Simulation summary

At the rev-vdW-DF2//r2SCAN+rVV10 level, an inhibitor layer of butylphosphonic acid (bound by BuPO3H2 + OH* → PC4H10O3* + H2O) on hydroxylated monoclinic ZrO$_2$($\bar{1}$11) with 4.5 bridging OH nm⁻² (in-plane cell area 1.33 nm²) (remark: r2SCAN+rVV10 missed its lab check on layers' densities and losses) shows a reaction energy per added molecule (from 0 to 0.8 per nm²) of -1.64 eV, a reaction energy per added molecule (from 0.8 to 1.5 per nm²) of -2.08 eV, a reaction energy per added molecule (from 1.5 to 2.3 per nm²) of -2.33 eV, a reaction energy per added molecule (from 2.3 to 3 per nm²) of -1.02 eV, a reaction energy per added molecule (from 3 to 3.8 per nm²) of -1.17 eV and a reaction energy per added molecule (from 3.8 to 4.5 per nm²) of -1.07 eV.
At the transition-state theory on ωB97M-V//r2SCAN+rVV10 level, the reaction HfCl4 → HfCl3* + Cl* at a full inhibitor layer of hexanethiol (bound by HexSH + OH* → C6H13S* + H2O; 4.2 per nm²), less one molecule per cell, on amorphous HfO$_2$ film surface with an areal OH density of 6.7/nm² (supercell area 1.19 nm², p$_{gas}$ = 10 Pa) (remark: not checked against measurements; an unconfirmed saddle; one patch of a glass that a learned potential made; the product can fall back, so it assumes a further step that takes 1 s; with estimated vibrations) shows a log10 of the net rate per site in s⁻¹, ignoring competing reactions (150 °C) of -9.2, a log10 of the net rate per site in s⁻¹, ignoring competing reactions (250 °C) of -7.4 and a log10 of the net rate per site in s⁻¹, ignoring competing reactions (350 °C) of -6.1.
At the DFT (LDA) level, zinc blende AlN with Mg on 4.17% of the cation sites and Ti on 4.17% of the cation sites (stress-free, one quasi-random Al44Mg2Ti2N48 cell) (remark: not checked against measurements) shows a lattice constant a of 4.363 Å.
At the binary-encounter-Bethe (BEB) theory on Hartree-Fock orbitals with an ωB97M-V threshold level, gaseous SiCl2(NMe2) (name: dichloro(dimethylamido)silicon) (remark: not checked against measurements) shows a total electron-impact ionization cross section at 8 eV of 0.0408 Å², a total electron-impact ionization cross section at 10 eV of 0.317 Å², a total electron-impact ionization cross section at 12 eV of 0.701 Å², a total electron-impact ionization cross section at 15 eV of 2.07 Å², a total electron-impact ionization cross section at 20 eV of 5.71 Å² and a total electron-impact ionization cross section at 30 eV of 11.0 Å².
At the r2SCAN+rVV10 level, the reaction [C4H11O2Si]* + Mo(CO)6 → [C4H11O2Si]Mo(CO)5* + CO at a full inhibitor layer of butyltrihydroxysilane (bound by Si(nBu)(OH)3 + H* → SiC4H11O2* + H2O; 2.8 per nm²) on amorphous SiO$_2$ film surface with an areal OH density of 4.1/nm² (in-plane cell area 1.45 nm²) (remark: an unconfirmed saddle; one patch of a glass that a learned potential made; the slab has a lower form) shows a reacting Mo-O distance at the transition state of 2.66 Å and a reacting Mo-C distance at the transition state of 2.73 Å.
At the r2SCAN+rVV10 level, the reaction [C5H14NSi]* + Mo(NMe2)4 → NMe2* + [C5H14NSi]Mo(NMe2)3* (Mo(NMe2)4 = tetrakis(dimethylamido)molybdenum) at a full inhibitor layer of (dimethylamino)trimethylsilane (bound by SiMe3(NMe2) → SiC5H14N* + ½ H2; 2.0 per nm²) on Mo(110) (clean surface) (in-plane cell area 1.54 nm²) (remark: an unconfirmed saddle) shows a reacting Mo-N distance at the transition state (shortest of 3) of 2.35 Å and a reacting Mo-N distance at the transition state (longest of 3) of 2.82 Å.
According to r2SCAN+rVV10, the reaction O-H* + Mo(PhEt)2 → O-Mo(PhEt)(PhEt·H)* (Mo(PhEt)2 = bis(ethylbenzene)molybdenum) at a full inhibitor layer of (dimethylamino)trimethylsilane (bound by SiMe3(NMe2) + H* → SiC3H9* + C2H7N; 2.7 per nm²), less one molecule per cell, on amorphous Al$_2$O$_3$ film surface with an areal OH density of 7.2/nm² (in-plane cell area 1.11 nm²) (remark: one patch of a glass that a learned potential made; the slab has a lower form) has a Bader charge of the reacting O atom at the transition state of -1.36 e, a Bader charge of the reacting H atom at the transition state of 0.37 e, a Bader charge of the reacting Mo atom at the transition state of 1.27 e and a Bader charge of the reacting C atom at the transition state of -0.12 e.
At the PBE0-D3(BJ)/SMD//B3LYP-D4 with 12 explicit outer waters level, C$_3$H$_4$N$_2$ binding to [Ru(H$_2$O)$_6$]²⁺ in water (giving [Ru(C$_3$H$_4$N$_2$)(H$_2$O)$_5$]²⁺ + H$_2$O) (ligand, in any protonation state: pyrazole) (remark: the same calculation in ωB97M-V/SMD missed its lab check; the method's mean absolute error on like measurements is 2.2 log units; a structure keeps a stray imaginary mode) shows a log10 of the binding constant at 25 °C of 9.9.
According to harmonic transition-state theory on r2SCAN+rVV10//rev-vdW-DF2, the reaction SiClF* → SiF* + Cl* on Si-terminated Mo3Si(110) (remark: the same calculation in rev-vdW-DF2 missed its lab check on barriers) has a log10 of the forward rate constant in s⁻¹ (200 °C) of 7.9, a log10 of the forward rate constant in s⁻¹ (300 °C) of 8.7, a log10 of the forward rate constant in s⁻¹ (400 °C) of 9.3 and a log10 of the backward rate constant in s⁻¹ (300 °C, per site at unit coverages) of 9.2.
According to r2SCAN (VASP), lead occupying the silicon site at a triple Shockley fault with (5,3) stacking on the (0001) plane of hexagonal silicon carbide (No. 186) (4H, Zhdanov sequence towards the Si face, q = 0) has a relaxation volume (far from the fault) of 12.4 Å³.
According to HSE06 ΔSCF, an O atom (bonded to 1 Si at 1.64 Å and 2 Hf at 2.10 to 2.40 Å; 1.3 Å into the amorphous SiO2 from the SiO2/HfO2 interface nearest the channel's upper face) in a stack of HfO2/SiO2 on Si(001) (model 2) (remark: atoms' shifts narrowly missed their lab check; one small model of the interface) has a core-level O 1s binding-energy shift (relative to the mean line inside the amorphous SiO2 on the channel's upper face) of -0.43 eV.
At the HSE06 ΔSCF level, an O atom (bonded to 1 Al at 1.84 Å, 1 Zn at 2.04 Å and 2 In at 2.23 to 2.49 Å; 3.9 Å from the defect's centre; 0.2 Å into the amorphous InGaZn4O7 from the interface) at an O vacancy with added 2 F (charge 0; 0.9 Å into the amorphous Al2O3 from the interface) in a stack of amorphous InGaZn$_4$O$_7$ capped with amorphous Al$_2$O$_3$ (remark: atoms' shifts narrowly missed their lab check; one small model of the interface) shows a core-level O 1s binding-energy shift (relative to the same atom without the defect) of 0.20 eV.
According to transition-state theory on r2SCAN+rVV10, the reaction Ge2H6(g) → GeH3* + GeH3* (dissociative adsorption) at the two atoms of one dimer (bare Si and bare Si) on otherwise Cl-covered Si(001)-2×1 (2.36 nm² cell) (remark: this method missed its lab check on barriers; a lower path may exist) has a log10 of the rate constant of crossing the barrier in s⁻¹ (from the adsorbed state, 800 °C) of 8.7 and a log10 of the rate constant of crossing the barrier in s⁻¹ (from the adsorbed state, 1000 °C) of 9.4.
According to rev-vdW-DF2 on r2SCAN+rVV10 geometries, one Au atom on substrate-free monolayer 1H-WSe$_2$ with one vacant W site (remark: not checked against measurements; leaving the opening costs more) has a barrier to pass through the sheet from its deepest site of 0.05 eV.
At the DFT (r2SCAN) level, an O atom (bonded to 2 Ga and 1 Zn; 2.74 Å from the defect) at an O vacancy holding one H (charge +1; as H on metal; the missing O was bonded to 1 Ga and 2 Zn; nearest metals Ga at 1.8 Å, Zn at 2.1 Å, Zn at 2.8 Å, In at 3.1 Å and Ga at 3.7 Å) in low-density amorphous InGaZnO$_4$ (4.75 g/cm³) (remark: not checked against measurements; a learned potential made the glass; without the cell's charged background, about 0.2 eV higher per unit of positive charge; with the core hole its sign may differ) shows an initial-state O 1s binding-energy shift (relative to its element's mean in the defect-free film) of 1.33 eV and an initial-state O 1s binding-energy shift (relative to the same atom without the defect) of 0.09 eV.
At the ωB97M-V/SMD//B3LYP-D4 level, the aqueous cleavage of the Si-O bond of Si(OH)3-OCH3 (a cluster model of deposited SiO2) by F⁻ (explicit solvation by 3 further H2O, 1 mol dm⁻³ etchant, by an associative mechanism) (remark: this method missed its lab check) shows a gas-phase electronic part of the Gibbs energy barrier at 25 °C of -52.7 kJ/mol, a continuum solvation part of the Gibbs energy barrier at 25 °C of 49.3 kJ/mol, a zero-point part of the Gibbs energy barrier at 25 °C of 11.7 kJ/mol, a thermal enthalpy part of the Gibbs energy barrier at 25 °C of -8.3 kJ/mol and an entropic (-TΔS) part of the Gibbs energy barrier at 25 °C of 71.7 kJ/mol.
At the r2SCAN ΔSCF level, beta-Ga2O3 (C2/m) (atom: O with 4 Ga at 1.87 to 2.08 Å) (remark: such values missed their lab check) shows a core-level O 1s binding-energy shift (relative to the mean over O's sites in the perfect crystal) of 0.10 eV.
According to RPBE on rescaled rev-vdW-DF2 geometries, B in place of one Nb atom 2.2 Å below the Nb(110) surface (remark: the same calculation in rev-vdW-DF2 missed its lab check on pure metals) has a substitution energy (B taken from gaseous BH3 minus 3/2 H2, Nb returned to solid Nb) of 0.15 eV and a segregation energy (from the like site 4.6 Å deep, negative if this site is favored) of -0.33 eV.
According to scalar-relativistic MP2, the beryllium–tantalum neutral-atom pair in isolation (lowest potential curve found, separated-atom asymptote set to zero) (remark: not checked against measurements) has an interaction energy (0.15 Å apart) of 8659.3 eV, an interaction energy (0.2 Å apart) of 4771.6 eV, an interaction energy (0.25 Å apart) of 2889.2 eV, an interaction energy (0.3 Å apart) of 1881.3 eV, an interaction energy (0.35 Å apart) of 1281.2 eV and an interaction energy (0.4 Å apart) of 895.1 eV.
According to HISS, a Si vacancy near the interface of coherently strained Si$_{0.75}$Ge$_{0.25}$ on a Si(001) substrate (in the Si$_{0.75}$Ge$_{0.25}$, 7.6 Å away from interface 1, site bonded to 1 germanium and 3 silicon atoms) (remark: one site in one model; one charge is only metastable; the same calculation in HSE06 missed its lab check) has a transition level above valence band of Si0.75Ge0.25 (+2/+1) of -0.13 eV.
At the DFT (r2SCAN) level, an O atom (bonded to 3 In and 1 Zn at 1.92 to 2.28 Å) in amorphous 10:1:1 indium-gallium-zinc oxide (quenched structure 1, no defects) (remark: such values missed their lab check; a learned potential made the glass) shows a quadrupole coupling C_Q of ¹⁷O of -2.64 MHz and a field-gradient asymmetry η of 0.89.
At the DFT-PBEsol level, interstitial H at the coincidence interface of tetragonal MoSi2(110) with Ru(0001) (one solute atom per 1.24 nm², matched at 7:19 surface cells, rotated by 4.2°, Ru strained by 1.6% and 1.3%) (remark: the same calculation in r2SCAN missed its lab check; an idealized interface, with no sites tried inside the Ru; the conductor would break within itself first) shows a Rice-Wang change in the work of separation per solute atom (negative if embrittling) (solute on the Ru fracture surface) of -0.82 eV.
At the transition-state theory on rev-vdW-DF2//r2SCAN+rVV10 level, the reaction AlMe2(OiPr) → AlMe(OiPr)* + Me* (AlMe2(OiPr) = isopropoxodimethylaluminium) on bare Co(0001) (0.84 nm² cell, gas at 10 Pa) (remark: this method missed its lab check on sticking probabilities; no saddle was found) shows a log10 of the forward rate per site in s⁻¹, ignoring the reverse reaction (250 °C) of 4.3.
According to ωB97M-V/SMD//B3LYP-D4 with 12 explicit outer waters and a learned potential's vibrations, the aqueous conversion of [Ti(PO4)(OH)3(H2O)]²⁻ (octahedral, singlet, ligand bound by 2 phosphoryl O) to [Ti(PO4)(OH)3]²⁻ (trigonal bipyramidal, singlet, ligand bound by 2 phosphoryl O) (balanced by liquid water; ligand, in any protonation state: phosphate) (remark: not checked against measurements; unsure by about 10 kJ/mol) has a standard Gibbs energy change at 25 °C of 13.0 kJ/mol.